Formula  Space group  Case  Method  Nearest-neighbour Ir–S distance, charge state +2 [Å]  off-center distance of the Ir dopant, charge state +2 [Å]  Nearest-neighbour Ir–S distance, charge state +1 [Å]  off-center distance of the Ir dopant, charge state +1 [Å]  Nearest-neighbour Ir–S distance, charge state 0 [Å]  off-center distance of the Ir dopant, charge state 0 [Å]
S3 Se1 Zn4  P-43m  substitutional Ir on the Zn site, atomically ordered alloy  HSE06  2.25  0.15  2.30  0.09  2.36  0.05